Simulation summary

| Crystal | Space group | System | Method | Remark | Result |
|---|---|---|---|---|---|
| indium gallium oxide (amorphous, 1 In per 1 Ga) | - | O atom (of a hydroxyl; neighbours Ga at 1.90 Å (which has 5 O), In at 2.08 Å (5 O); H at 0.966 Å; 0.97 Å from the defect) at interstitial H (charge +1; as a hydroxyl; nearest metals In at 2.5 Å, Ga at 2.5 Å, Ga at 2.7 Å, Ga at 3.1 Å and Ga at 3.1 Å), broadened by 1 eV, energy scale aligned to the experimental peak of ZnO | r2SCAN with half a core hole | not checked against measurements; a learned potential made the glass; includes a lasting rearrangement of the glass | X-ray absorption cross-section σ at O K-edge peak 1 of 3 1.18 Mb; σ_peak (O K-edge, 2nd of 3 peaks) 1.16 Mb; peak absorption cross section σ_peak at the oxygen K edge (3rd peak out of 3) 0.61 Mb |
| a-In–Ga–Zn–O with cation ratio In:Ga:Zn = 5:1:3 | - | O atom (bonded to 2 In and 2 Zn; 3.67 Å from the defect) at an O vacancy (charge 0; the missing O was bonded to 2 In and 2 Zn; nearest metals Zn at 1.5 Å, In at 1.9 Å, In at 2.0 Å, Zn at 2.9 Å and Zn at 3.5 Å) | HSE06 on r2SCAN geometries | such values missed their lab check; a learned potential made the glass; the structure isn't a minimum in HSE06; the sign means little, as η is near 1 | ¹⁷O C_Q 2.08 MHz |
| PtSi | Pnma | (001) surface, MnP-type structure, axes b < a < c, 17.9 Å slab, cut between atomic planes 0.98 Å apart, with Si outermost on both sides, reconstructed in a cell of 5.61 × 7.22 Å, on one of the slab's two faces, for the Pt atom 1.41 Å below the outermost atom | DFT-r2SCAN | in r2SCAN the structure is unstable, or nearly so, even before it's strained | QTAIM atomic charge -1.01 e; minimum Pt-Si distance 2.401 Å |
| plasma-free ALD of iridium on (100)-oriented iridium using cyclopentadienyliridium dicarbonyl and then O3 | - | doses: 10 Pa for 2 s then 100 Pa for 10 s, with 5 s purges | a mean-field microkinetic model on r2SCAN+rVV10//rev-vdW-DF2 (worse than guessing on published processes) | this model missed its lab check; the precursor already loosens a ligand as it lands; the model has no sink for the precursor's carbon, so any that stays limits growth | minimum ALD-window substrate temperature (50–400 °C scanned) 100 °C |
| baddeleyite-type HfO2 | - | Y_Hf-F_O associate, charge -1, spin 1/2, on the O site with 3 Hf at a mean 2.08 Å, about C1 symmetry, nucleus: Hf with 6 O at 2.07 to 2.27 Å and 1 F at 2.16 Å, with the most spin | DD-PBE0 on HSE06 geometries | - | Voronoi atomic spin population ρ 0.280 electrons |
| α-GaN | - | P_N-Li_Ga associate, charge -2, C3v symmetry, local vibrational mode: the 2nd highest of 7, mostly of atoms other than the defect's Li, 2-fold degenerate | RPBE at r2SCAN's lattice | may lie within the host's longitudinal optical band | ν_harm 743 cm^-1 |
| crystalline InAlP2 (P-4m2) with 6.8×10²⁰ cm⁻³ of Sn impurities at 6.25% Al-site occupancy | - | periodically doped ordered alloy, neutral impurities, r2SCAN cell parameters from before doping, excluding SOC | HSE06 on r2SCAN geometries | not checked against measurements | calculated average energy of the spin-majority Sn s gap state, referenced to the valence-band maximum 1.95 eV; calculated bottom of the Sn s in-gap level in the majority-spin channel, referenced to the valence band maximum 1.86 eV; calculated top of the majority-spin Sn s level in the gap above the valence band edge 2.07 eV; filling of the majority-spin Sn s level in the gap 100 %; Sn site projection of the spin-majority Sn s-derived gap state 31 % |
| InAlP2 | P-4m2 | Ta on In's site | r2SCAN with HSE06 band edges | spin-orbit coupling matters here, and is left out; less sure for a partly filled d or f shell | (+1/+2) CTL above the VBM 0.54 eV; (+1/+2) CTL below the CBM 1.72 eV; (0/+1) CTL above the VBM 1.20 eV; (0/+1) CTL below the CBM 1.07 eV |